According to PBEsol ΔSCF on r²SCAN geometries, La on Hf's site next to interstitial H in monoclinic HfO2 (P21/c) (charge 0, atom: O with 1 H at 0.98 Å, 2 Hf at 2.18 to 2.20 Å, 1 La at 2.50 Å and 1 O at 2.57 Å, 1.0 Å from the defect) (remark: such values missed their lab check) has a core-level O 1s binding-energy shift (relative to the same site in the perfect crystal) of 1.80 eV and a core-level O 1s binding-energy shift (relative to the mean over O's sites in the perfect crystal) of 1.56 eV.

According to HSE06 on r²SCAN+rVV10 geometries, P21/c HfO2 with 3.12% of the cations replaced by Ba and 3.12% by Mo (zero stress, one Hf30BaMoO64 special quasirandom structure (SQS)) (remark: not checked against measurements) has an energy relative to the polar Pca21 phase of -50.3 meV per formula unit.

According to r²SCAN ΔSCF on r²SCAN+rVV10 geometries, a surface Cu atom (bonded to O, and to Cl of the adsorbate; 0.7 Å below the adsorbate-free surface's top heavy atom) beside reacted SiHCl3 (split into Cl2HSi (on Cu and O) and Cl (on Cu)) on bare Cu2O(111) (coverage 0.81 per nm²) (remark: its lab check passed, but had no case like this; another termination may be more stable; the surface is metastable, as it has a lower form; includes a rearrangement of the slab; other products may be lower; less sure for a transition metal in a compound) has a core-level Cu 2p3/2 binding-energy shift (relative to the substrate's own line) of 0.32 eV, an initial-state part of the Cu 2p3/2 shift (relative to the substrate's own line) of 0.14 eV and a final-state (screening) part of the Cu 2p3/2 shift (relative to the substrate's own line) of 0.18 eV.

According to transition-state theory on rev-vdW-DF2//r²SCAN+rVV10, the etch step (*O)3Si(OCH3) + HF(g) + HF(g) → (*O)2SiF(OCH3) + *OH + HF(g) (HF breaking the Si-O back bond, with a second HF as the proton's relay) on low-cristobalite SiO2(101) with 4.9 OCH3 per square nanometre (lateral cell size: 1.63 nm²) (remark: r2SCAN+rVV10 missed its lab check on barriers; the products lie above the transition state) has a log10 of the rate constant of crossing the barrier in s⁻¹ (from the adsorbed state, 25 °C) of -6.8, a log10 of the rate constant of crossing the barrier in s⁻¹ (from the adsorbed state, 250 °C) of 0.8 and a log10 of the rate constant of crossing the barrier in s⁻¹ (from the adsorbed state, 600 °C) of 4.7.

According to RPBE on r²SCAN geometries, Fe diffusion by exchange with a vacancy in AlTi2N (P63/mmc, hexagonal) (Al-site substitutional–vacancy pair, vacancy also on the Al site) (remark: the same calculation in r2SCAN missed its lab check; diffusion in real samples may be far faster) has an activation energy of diffusion with equilibrium vacancies (against bulk Al) of 3.74 eV.

According to rev-vdW-DF2, the surface reaction SiH3CH3(a) → CH3(a) + SiH3(a) on Si-terminated TaSi2(10-12) with F preadsorbed at 15.7 atoms nm⁻² (periodic surface cell of 1.53 square nanometres) (remark: this method missed its lab check on clean surfaces' barriers; the layer has a lower arrangement that the search missed; the barrier may be too high, as the path starts above the reactants' lowest state; the surface itself rearranges; counts from the reactant's rearranged layer; the top may be too high, as its layer is in a higher form than the reactant's; the search may have missed a lower arrangement of the layer; may include a further rebuilding of the surface) has an energy of the transition state relative to the gas-phase reactant of 1.32 eV.

According to HSE06, Pd_Zr in monoclinic zirconium oxide (P21/c, monoclinic) (charge -3, spin 1/2, about C1 symmetry, nucleus: O with 2 Zr at 1.96 to 2.05 Å and 1 Pd at 2.16 Å, 2.16 Å from the atom with the most spin) has an isotropic ¹⁷O hyperfine coupling a of -54.6 MHz, an axial ¹⁷O hyperfine coupling b (A∥ = a + 2b) of -7.20 MHz, a quadrupole coupling eQVzz/h of ¹⁷O of -1.22 MHz, a field-gradient asymmetry η of 0.06, a net spin on the atom (in its Voronoi cell) of 0.049 electrons and a net s spin on the atom (in its PAW sphere) of 0.006 electrons.

According to r²SCAN+rVV10, a gain peak (mostly the symmetric C-H stretch of CH2 bonded to C and N) in the infrared difference spectrum (after less before, reacting groups only, field normal to the surface, 20 cm-1 line width) of the step N-Hf(NH2)(NEtMe)2* + NH3 → N-Hf(NH2)2(NEtMe)* + HNEtMe (earlier: Hf(NEtMe)4 binds at N-H and loses NEtMe as HNEtMe, then NH3 replaces the grafted group's NEtMe with NH2, releasing HNEtMe) on β-Si3N4(0001) with 6.0 NH2 and 6.0 NH per nm² (1.5 nm² cell) (remark: such values missed their lab check in r2SCAN+rVV10; the product may have lower forms) has a harmonic wavenumber of 2895 cm-1.

At the PBEsol on HSE06 geometries level, the Fe_Ga–As_N pair in wurtzite gallium(III) nitride (charge +1, spin 2, about C3v symmetry, nucleus: Fe with 3 N at 1.91 Å and 1 As at 2.30 Å, part of the defect and with the most spin) (remark: may be spin-contaminated) shows a net spin on the atom (in its Voronoi cell) of 3.135 electrons.

According to HSE06 ΔSCF on r²SCAN+rVV10 geometries, a C atom (bonded to H, 2 C and N; one of 2 alike) of intact adsorbed SiH3(NiPr2) on bare α-Al2O3(0001) (coverage 0.73 per nm²) (remark: not checked against measurements; at best metastable, as a reacted form is lower) has a core-level C 1s binding-energy shift (relative to C bonded to H, N and 2 C in gaseous SiH3(NiPr2)) of -0.14 eV.

According to ωB97M-V/SMD//B3LYP-D4, oxidation in aqueous solution of the Si-Si bond in Si(OH)F-Si on an edge of a ten-silicon-atom cage capped with H, mimicking a (100) face, by H2O2 together with F⁻ ions (3 additional explicit water molecules, 1 M preassociated etchant, stepwise oxidation) (remark: this method missed its lab check; the change with temperature is unreliable) has a Gibbs energy barrier at 80 °C (largest rise from the reactants or any minimum reached first) of 50.5 kJ/mol and a log10 of the Eyring rate per bond in s⁻¹ (80 °C, 1 mol/L of preassociated etchant) of 5.4.

According to HSE06, Au on Si's site next to In on Si's site in diamond cubic Si (Fd-3m) (charge +1, spin 1/2, about Cs symmetry, nucleus: Si with 4 Si at 2.35 to 2.36 Å, 3.73 Å from the atom with the most spin, mean of 2 alike) has a net spin on the atom (in its Voronoi cell) of 0.028 electrons, a net s spin on the atom (in its PAW sphere) of 0.002 electrons, a net p spin on the atom (in its PAW sphere) of 0.012 electrons and a net d spin on the atom (in its PAW sphere) of 0.001 electrons.

According to DD-RSH-CAM, W_i in orthorhombic molybdic oxide (remark: a lower state may be missing; spin-orbit coupling matters here, and is left out; less sure for a partly filled d or f shell; a charge may not be stable; this method missed its lab check) has a transition level above valence band (+5/+4) of 2.23 eV and a transition level below conduction band (+5/+4) of 2.43 eV.

At the r2SCAN level, Si dangling bond with two Si and one O back bonds near the Si(001)/HfO2 interface (0.6 Å into the Si from interface 2, the lower (001) face of Si against HfO2, total charge 0, reaction: Si• + H2O → Si-OH + H) (remark: one path at one site in one model; the released atom ends up bonded, not free; more than one step, with one saddle converged; not checked against measurements) shows a reverse barrier of 1.33 eV.

At the PBE0-D3(BJ)//ωB97X-D3(BJ) level, the gas-phase ion-pair formation e⁻ + Hf(OMe)4(SMe2) → Hf(OMe)3(SMe2)⁺ + OCH3⁻ + e⁻ (remark: not checked against measurements) shows a thermochemical threshold energy at 0 K of 7.65 eV.

At the r²SCAN on r²SCAN+rVV10 geometries level, the reaction Ge-Ge + CH3OH → Ge-OCH3 + H-Ge of one molecule with one Ge-Ge bond in amorphous GeSe network (site picked for a low transition state and a low product: 2.52 Å bond, attacked Ge coordinated by 3 Se and 1 Ge, leaving Ge coordinated by 2 Se and 2 Ge at 96°, 102°, 140° to the bond) (remark: barely checked against measurements; a learned potential made the glass; other bonds change too; probably about 0.2 eV too low, to judge by coupled cluster on molecules; a higher saddle may lie on the way) shows a transition-state energy (relative to the free gas and the empty glass) of 1.63 eV and an activation barrier (from the molecule's lowest state beside the bond) of 1.26 eV.

According to optB88-vdW//rev-vdW-DF2, O elimination from adsorbed CH3C(O)CHC(CH2)O to adsorbed CH3C(O)CHCCH2 on Si-terminated IrSi(011) (lattice axes b < a < c) carrying 15.3 preadsorbed Si/nm² (periodic surface cell of 1.57 square nanometres) (remark: not checked against measurements; the surface itself rearranges; an adsorbed state may be short-lived; the layer is metastable) has a reaction energy (each species adsorbed separately) of -1.15 eV.

At the PBEsol on HSE06 geometries level, the P_Si–Mg_Si pair in 4H-carborundum (4H polytype, charge 0, spin 1/2, on the quasi-cubic site of Si and the quasi-cubic site of Si, about C1 symmetry, nucleus: Si with 4 C at 1.87 to 1.89 Å, 1.87 Å from the atom with the most spin) (remark: the isotropic part lacks core polarization) shows an isotropic ²⁹Si hyperfine coupling a of 15.8 MHz and an axial ²⁹Si hyperfine coupling b (A∥ = a + 2b) of 0.08 MHz.

According to DD-RSH-CAM, Ta_In in Al3InAs4 (P-43m, cubic) (alloy with ordered site occupancies) has a distance from the Ta atom to its nearest neighbour, As (charge -1) of 2.54 Å and a displacement of the Ta atom from the lattice site (charge -1) of 0.06 Å.

At the HSE06 level, K_Hf in HfZrO4 (hafnium zirconate) (P21, monoclinic) (alloy with ordered site occupancies) (remark: the host's gap may be too narrow) shows a transition level above valence band (+2/+1) of 0.72 eV, a transition level below conduction band (+2/+1) of 5.01 eV, a transition level above valence band (+1/-1) of 1.31 eV, a transition level below conduction band (+1/-1) of 4.43 eV, a transition level above valence band (-1/-3) of 1.66 eV and a transition level below conduction band (-1/-3) of 4.08 eV.

According to r²SCAN+rVV10, a (111) superlattice of rock-salt MgO and ZnO (1 and 1 cation planes in turn, stress-free, space group R-3m, pseudocubic axes a ≤ b ≤ c) (remark: this method missed its lab check) has a soft-mode frequency along a of 177 cm-1, a soft-mode frequency along b of 177 cm-1, a soft-mode frequency along c of 177 cm-1, a soft-mode share of the ionic permittivity along a of 0.27, a soft-mode share of the ionic permittivity along b of 0.27 and a soft-mode share of the ionic permittivity along c of 0.27.

According to r²SCAN+rVV10, La:HfO2 in the antipolar Pbca phase, 6.25 cation% La, with compensating V_O on 1.56% of O sites (in-plane cell vectors of the polar phase's (001) plane scaled by +1% biaxial strain, own orientation of lowest energy, one special quasi-random Hf30La2O63 cell) has an effective coordination number of La of 6.5, a mean bond length of La of 2.390 Å, an effective coordination number of Hf of 6.7, a mean bond length of Hf of 2.137 Å, an effective coordination number of O of 3.4 and a mean bond length of O of 2.141 Å.

According to BEEF-vdW + harmonic transition-state theory on rescaled rev-vdW-DF2 geometries and vibrations, O out-diffusion at the Rh(111) surface (most weakly bound atom of a 14.2 atoms/nm² O adlayer (8 per cell), the rest remaining adsorbed, from its most stable site at a depth of 2.15–4.3 Å to its most stable subsurface site within 2.15 Å of the surface) (remark: not checked against measurements) has a log10 of the rate constant in s⁻¹ (200 °C) of 1.2, a log10 of the rate constant in s⁻¹ (300 °C) of 3.3 and a log10 of the rate constant in s⁻¹ (400 °C) of 4.8.

According to HSE06 on r²SCAN geometries, a Ga atom (bonded to 5 O; 3.53 Å from the defect) at an O vacancy with one H 3.5 Å away (charge -1; as H on metal; the missing O was bonded to 1 Ga and 3 Zn; the metals nearest to the vacant site are Zn at 1.5 Å, Ga at 1.7 Å, Zn at 2.0 Å, In at 3.3 Å and Ga at 3.5 Å) in amorphous 3:2:1 indium-gallium-zinc oxide (remark: such values missed their lab check; a learned potential made the glass; metals trap two of the electrons, and in HSE06 such forms are almost never as stable as charge +1) has a quadrupole coupling C_Q of ⁷¹Ga of -6.6 MHz.

At the r²SCAN on HSE06 geometries level, the Si_La–Ge_La pair in A-lanthanum(III) oxide (charge +1, spin 1/2, about C1 symmetry, nucleus: Si with 4 O at 1.64 to 1.67 Å and 2 La at 3.24 to 3.25 Å, part of the defect, 3.73 Å from the atom with the most spin) (remark: this charge is never the stable one) shows a net spin on the atom (in its Voronoi cell) of 0.001 electrons.

According to r2SCAN, Ni at the coincidence boundary between Cu (001) and TiN (001) (solute replacing Cu, d = 1.3 Å from the interface plane, solute density 1/0.83 nm⁻², coincidence cell 13:9, twist 33.7°, ε(TiN) = 1.5%, 1.5%) (remark: not checked against measurements; an idealized interface, with no sites tried inside the TiN) has a segregation energy from a substitutional site in bulk Cu (negative if bound) of -0.13 eV.

According to LAK on r²SCAN geometries, an O atom (bonded to 1 In and 2 Zn at 1.87 to 2.10 Å) in amorphous 2:1:3 indium-gallium-zinc oxide (quenched sample no. 4, free of defects) (remark: such values missed their lab check; a learned potential made the glass) has a quadrupole coupling C_Q of ¹⁷O of 3.91 MHz.

At the r2SCAN level, Be_Si in TiSi2 (titanium disilicide) (Fddd, orthorhombic) shows a Bader charge of Be of 0.94 e, a magnetic moment of Be of 0 μB, a relaxation volume of -0.9 Å³, a shortest Be-Si distance of 2.44 Å and a shortest Be-Ti distance of 2.56 Å.

At the rev-vdW-DF2 level, adsorbed Mo(C6H6)2 on bare Mo(110) (non-dissociative adsorption, θ = 0.89 nm⁻²) (remark: the same calculation in r2SCAN+rVV10 missed its lab check; partly dissociated, with a bond stretched by over 18%) shows an adsorption energy (negative if bound) of -4.18 eV.

At the LAK on r²SCAN geometries level, an O atom (bonded to 2 In and 2 Zn at 2.00 to 2.50 Å) in amorphous In-Ga-Zn oxide (In:Ga:Zn = 5:1:6) (defect-free, quenched sample 6) (remark: such values missed their lab check; a learned potential made the glass) shows a quadrupole coupling C_Q of ¹⁷O of 2.20 MHz.

At the LAK with a full core hole on r²SCAN geometries level, an O atom (neighbours Ga at 1.83 Å (which has 4 O), Zn at 1.88 Å (3 O), Zn at 1.95 Å (4 O)) in amorphous Ga-Zn oxide (Ga:Zn = 1:1) (defect-free, quenched sample 3, 1 eV broadening, energy scale calibrated to ZnO's measured peak) (remark: such values missed their lab check; a learned potential made the glass) shows an onset of the O K-edge absorption (where the cross-section reaches 0.25 Mb) of 532.10 eV, a centroid of the O K-edge absorption (over 528 to 548 eV) of 538.65 eV, a peak energy of the O K-edge absorption (1st of 3 peaks) of 533.6 eV, a peak energy of the O K-edge absorption (2nd of 3 peaks) of 535.5 eV and a peak energy of the O K-edge absorption (3rd of 3 peaks) of 543.6 eV.

According to optB88-vdW//rev-vdW-DF2, the dissociation of adsorbed HCHO into adsorbed HCO and H on C2H5-precovered Ru(0001) (5.9 C2H5 per nm²) (periodic surface cell of 1.02 square nanometres) (remark: the same calculation in rev-vdW-DF2 missed its lab check on clean surfaces' barriers; any barrier to entering the layer is left out) has an energy of the transition state relative to the gas-phase reactant of -0.62 eV.